Computed values

HISS gives a Si dangling bond with two Si and one O back-bonds near the SiO2/Si(001) interface (model 3) (0.7 Å into the Si from interface 2, total charge +1, reaction: Si-H + H in a bond of the channel → bare Si + H2) (remark: one path at one site in one model; the H2 is bound to the site; the same calculation in HSE06 missed its lab check) an Ea,fwd of 1.35 eV, an Ea,rev of 0.90 eV and an EFS − EIS of 0.45 eV.